manganese aluminum oxide spinel by r2SCAN+U -> isochoric specific heat at 298 K 0.696 J/(g K)